Calculated properties

[r2SCAN+rVV10] hydroxylated monoclinic HfO2(-111), with 2.3 terminal OH, 2.3 bridging OH and 2.3 H2O per nm², N atom (in C8H26N4Zr; bonded to 2 C and Zr; one of 2 alike) of reacted Zr(NMe2)4 (turned into C8H26N4Zr (with H2 from the slab, on O)), coverage 0.76 per nm² (remark: other products may be lower): shortest bond length N-C = 1.44 Å, longest bond length N-C = 1.45 Å, bond length N-Zr = 2.03 Å, height above the adsorbate-free surface's top heavy atom = 2.8 Å
[r2SCAN+rVV10] (0001)-oriented α-Al2O3 with its surface hydroxylated to 15.3 bridging OH per nm², N atom (in C2H7NSi; bonded to 2 C and Si; accepting an H bond from O) of the adsorbed product of the step O-H* + O-SiH(NMe2)2* → (O)2SiH(NMe2)* + HNMe2 (earlier: SiH(NMe2)3 binds at O-H and loses NMe2 as HNMe2), θ = 0.73 nm⁻² (remark: the product may have lower forms): shortest bond length N-C = 1.45 Å, longest bond length N-C = 1.46 Å, bond length N-Si = 1.79 Å, hydrogen-bond length from H to its acceptor (accepted from O) = 1.71 Å, height above the adsorbate-free surface's top heavy atom = 2.1 Å
[r2SCAN+rVV10] hydroxylated α-cristobalite SiO2(101) (single silanols, 4.9 OH/nm²), N atom (in C8H17CoN2; bonded to 2 C and Co; accepting an H bond from O; one of 2 alike) of the adsorbed product of the step O-H* + Co(iPr-amd)2 → O-Co(iPr-amd)* + HiPr-amd (iPr-amd = N,N'-diisopropylacetamidinato), θ = 0.61 nm⁻² (remark: the product may have lower forms): shortest bond length N-C = 1.35 Å, longest bond length N-C = 1.46 Å, bond length N-Co = 2.03 Å, hydrogen-bond length from H to its acceptor (accepted from O) = 1.91 Å, height above the adsorbate-free surface's top heavy atom = 1.9 Å